Calculated properties

Interstitial Zn in cubic SrTiO3 in Pm-3m (with the pure elements as reservoirs) was studied in rev-vdW-DF2 with HSE06 band edges (remark: a lower state may be missing; not checked against measurements), where its defect formation energy E^f for a mid-gap Fermi level equals 2.16 eV and its ground-state defect charge for EF − EV = Eg/2 equals 2 e.